Simulation summary

MgNH [P4/nmm]; rev-vdW-DF2; enthalpy of formation -0.67 eV/atom
Ca-Ag-Au compound CaAg2Au3 [P6/mmm]; r2SCAN; magnetic moment 0.00 μ_B/atom